Q: What does LDA give for Rb2CuAuCl6 (I4/mmm, No. 139)?
A: The conduction-band effective mass is 0.48 m_e.

Task: estimate the PBEsol result for CuInGa3(010) (P21/m, No. 11) (7.8 Å film).
Answer: vacuum work function 4.34 eV